Simulation summary

1. alpha-alumina (No. 167), substitutional Sb on the Al site (Sb_Al), lowest-energy configuration for each charge state: DFT (r2SCAN) (remark: the supercell may bias an open shell's anisotropy; not checked against measurements) sensitivity of the defect formation energy to biaxial tensile strain in the (001) plane, charge state -1, electron chemical potential at the VBM -657 meV/%, strain derivative of the defect formation energy under uniaxial tension along [100], charge state -1, Fermi level at the VBM -232 meV/%
2. monoclinic hafnium oxide (No. 14), W–H complex (W_Hf–Hᵢ), lowest-energy configuration for each charge state: DFT (r2SCAN) (remark: the supercell may bias an open shell's anisotropy; not checked against measurements) rate of change of formation energy with (001) in-plane biaxial tensile strain at charge 0 -20 meV/%, strain derivative of the defect formation energy under uniaxial tension along [100], charge state 0 14 meV/%
3. rutile SnO2 (P42/mnm), Mn on Sn's site, in its lowest form at each charge: DD-r²SCAN (remark: the supercell may bias an open shell's anisotropy; not checked against measurements) sensitivity of the defect formation energy to biaxial tensile strain in the (001) plane, charge state -1, electron chemical potential at the VBM 43 meV/%, strain derivative of the defect formation energy under uniaxial tension along [100], charge state -1, Fermi level at the VBM 8 meV/%
4. beta-Ga2O3 (C2/m), Zn on Ga's site, in its lowest form at each charge: hybrid DFT (HSE06) (remark: the supercell may bias an open shell's anisotropy; not checked against measurements) sensitivity of the defect formation energy to biaxial tensile strain in the (001) plane, charge state +1, electron chemical potential at the VBM -173 meV/%, strain derivative of the defect formation energy under uniaxial tension along [100], charge state +1, Fermi level at the VBM -95 meV/%
5. ordered Hf₀.₅Zr₀.₅O₂ (No. 7), N–vacancy complex (N_O–V_O), atomically ordered alloy, global-minimum geometry for each charge state q: DD-r²SCAN (remark: the supercell may bias an open shell's anisotropy; not checked against measurements) rate of change of formation energy with (001) in-plane biaxial tensile strain at charge 0 37 meV/%, strain derivative of the defect formation energy under uniaxial tension along [100], charge state 0 17 meV/%
6. InGaZnO₄ (IGZO) (No. 10), In-site vacancy (V_In), ordered cation sublattice, most stable configuration taken separately for each charge state: DD-r²SCAN (remark: a doubtful state; the supercell may bias an open shell's anisotropy; not checked against measurements) rate of change of formation energy with (001) in-plane biaxial tensile strain at charge 0 75 meV/%, strain derivative of the defect formation energy under uniaxial tension along [100], charge state 0 23 meV/%
7. MgO (Fm-3m), vacancy of Mg next to a vacancy of Mg, in its lowest form at each charge: DFT (r2SCAN) (remark: the supercell may bias an open shell's anisotropy; not checked against measurements) min. slope of formation energy vs. (001) biaxial tensile strain across orientational variants of the defect, q = -2, EF = VBM -90 meV/%, maximum dE_f/dε over defect orientations for biaxial tensile strain in the (001) plane, q = -2, EF at the VBM -82 meV/%, rate of change of the formation energy with uniaxial-stress tensile strain along [110], q = -2, Fermi energy at the valence band edge, lowest value over orientations -87 meV/%, max. dE_f/dε over orientations (uniaxial stress ∥ [110], tensile ε > 0, q = -2, EF = E_VBM) 1 meV/%
8. α-quartz silica (No. 154), H–O complex (Hᵢ–Oᵢ), lowest-energy configuration for each charge state: HSEsol (remark: the supercell may bias an open shell's anisotropy; not checked against measurements) rate of change of formation energy with (001) in-plane biaxial tensile strain at charge 0 -95 meV/%, lowest slope of formation energy vs. tensile strain among defect orientations, uniaxial stress along [100], charge 0 -47 meV/%, rate of change of the formation energy with uniaxial-stress tensile strain along [100], q = 0, highest value over orientations -33 meV/%
9. beta-Si3N4 (P63/m), B on Si's site, in its lowest form at each charge: DD-r²SCAN (remark: the supercell may bias an open shell's anisotropy; not checked against measurements) rate of change of formation energy with (001) in-plane biaxial tensile strain at charge 0 93 meV/%, lowest slope of formation energy vs. tensile strain among defect orientations, uniaxial stress along [100], charge 0 17 meV/%, rate of change of the formation energy with uniaxial-stress tensile strain along [100], q = 0, highest value over orientations 37 meV/%
10. bixbyite indium oxide, substitutional Co on the In site (Co_In), lowest-energy configuration for each charge state: hybrid DFT (HSE06) (remark: the supercell may bias an open shell's anisotropy; not checked against measurements) sensitivity of the defect formation energy to biaxial tensile strain in the (001) plane, charge state +1, electron chemical potential at the VBM 131 meV/%, rate of change of the formation energy with uniaxial-stress tensile strain along [110], q = +1, Fermi energy at the valence band edge, lowest value over orientations 28 meV/%, max. dE_f/dε over orientations (uniaxial stress ∥ [110], tensile ε > 0, q = +1, EF = E_VBM) 61 meV/%
11. cubic Y2O3 (Ia-3), N on O's site next to interstitial H, in its lowest form at each charge: hybrid DFT (HSE06) (remark: the pair may not be bound; the supercell may bias an open shell's anisotropy; not checked against measurements) min. slope of formation energy vs. (001) biaxial tensile strain across orientational variants of the defect, q = +3, EF = VBM -184 meV/%, maximum dE_f/dε over defect orientations for biaxial tensile strain in the (001) plane, q = +3, EF at the VBM -5 meV/%, rate of change of the formation energy with uniaxial-stress tensile strain along [110], q = +3, Fermi energy at the valence band edge, lowest value over orientations -86 meV/%, max. dE_f/dε over orientations (uniaxial stress ∥ [110], tensile ε > 0, q = +3, EF = E_VBM) 21 meV/%
12. sinoite (disilicon dinitride oxide), nitrogen–silicon divacancy (V_N–V_Si), lowest-energy configuration for each charge state: DFT (r2SCAN) (remark: the supercell may bias an open shell's anisotropy; not checked against measurements) sensitivity of the defect formation energy to biaxial tensile strain in the (001) plane, charge state +1, electron chemical potential at the VBM 13 meV/%, strain derivative of the defect formation energy under uniaxial tension along [100], charge state +1, Fermi level at the VBM 5 meV/%